DFT results

| Formula | Space group | Functional | Shear modulus [GPa] | Young's modulus E [GPa] |
|---|---|---|---|---|
| Cd1 I2 O6 | P2_1, #4 | r2SCAN+rVV10 | 20 | 50 |
| Co1 Cu8 O24 Ta6 Zn1 | R3, #146 | r2SCAN+U | 86 | 223 |
| F4 In2 O2 Zn1 | P4_2/mnm, #136 | r2SCAN+rVV10 | 36 | 99 |
| Ta3Nb3Sn2 | Pmm2 | r²SCAN | 44 | 123 |
| AlMoO3 | P21/m | r2SCAN+U | 62 | 160 |
| Mg3 N2 | C2/m, #12 | r²SCAN | 55 | 141 |
| Na1 P3 | C222_1, #20 | r²SCAN | 6 | 16 |
| K1 Mn3 N1 | P4/mmm, #123 | r²SCAN | 15 | 41 |